Calculated properties

With DFT-PBE, we obtain for a neutral Zr vacancy in HfZr (P-6m2) (36-atom cell) a density of states within about 0.4 eV of the Fermi level of 1.022 states/eV per atom.
With DFT-PBE, we obtain for N substituting for B in LaB12 (Fm-3m) (8.33% N) a density of states within about 0.4 eV of the Fermi level of 0.113 states/eV per atom.
With DFT-PBE, we obtain for a substitutional Mn impurity (Mn_Ta) in α-Ta (3.12% Mn) a density of states within about 0.4 eV of the Fermi level of 1.216 states/eV per atom.
Calculations on Cr substituting for Mo (Cr_Mo) in ordered W0.75Mo0.25 (No. 65) (25% Cr) with DFT-PBEsol yield a density of states within about 0.4 eV of the Fermi level of 0.542 states/eV per atom.
With DFT-PBE, we obtain for V12SnGeSi2 (No. 202) (remark: doubtful) a density of states within about 0.4 eV of the Fermi level of 1.125 states/eV per atom.
With DFT-PBEsol, we obtain for C substituting for N (C_N) (next to 2 Cr and 4 Hf) in Hf4CrN5 (No. 87) (1 in 15) a density of states within about 0.4 eV of the Fermi level of 0.379 states/eV per atom, a spin polarisation near the Fermi level of 11.32 %, a net spin moment of the cell of 5.51 μB and a largest spin moment on one atom of 2.177 μB.
With DFT-PBEsol, we obtain for VHf2NbC4 (No. 47) a density of states within about 0.4 eV of the Fermi level of 0.377 states/eV per atom.
With DFT-PBE, we obtain for fluorite-type CoSi2 (Fm-3m) a density of states within about 0.4 eV of the Fermi level of 0.343 states/eV per atom.